CaI2 (space group P-3m1) by r2SCAN+rVV10 => band gap pressure coefficient -252 meV/GPa, calculated bandgap volume deformation potential αV 3.41 eV, calculated volume deformation potential of the minimum direct band gap 1.12 eV, bulk modulus −V(∂P/∂V) 13.5 GPa
YNi2Zn5 (space group Immm) by DFT-r2SCAN => cell volume per atom 15.4 A^3/atom
YMgIn2 (space group P4/mmm) by DFT-r2SCAN => ħω_p 5.07 eV, root-mean-square Fermi velocity 8.98 ×10⁵ m/s, ρλ 18.0 ×10⁻¹⁶ Ω m², minimum unscreened plasma frequency 5.04 eV, maximum plasma energy ħω_p 5.11 eV, resistivity scaling figure of merit ρλ for the best axis 17.5 ×10⁻¹⁶ Ω m²
Y6SbS5 (space group C2/m) by DFT-r2SCAN (remark: metallic, and in good metals electrons carry most of the heat) => ratio of bulk modulus to shear modulus 1.84, speed of longitudinal sound waves 5.56 km/s, transverse sound velocity 3.12 km/s, average elastic wave velocity vm 3.48 km/s, Debye temperature θD 366 K, minimum phonon thermal conductivity 0.82 W/(m·K)